With HSE06 hybrid DFT, we obtain for a carbon divacancy in 4H-carborundum (space group No. 186) (4H polytype, charge +1, spin 1/2, on the hexagonal site of C and the quasi-cubic site of C, about Cs symmetry, nucleus: C with 4 Si at 1.87 to 2.03 Å, 3.43 Å from the atom with the most spin, mean of 2 alike) an isotropic HFCC for ¹³C of 33.7 MHz, a ¹³C anisotropic hyperfine parameter b (A∥ = a + 2b) of 4.51 MHz, a net spin within the atom's Voronoi cell of 0.046 electrons, a s-projected spin magnetization within the atom's PAW sphere of 0.005 electrons and a local p-channel spin population (PAW-sphere projection) of 0.025 electrons.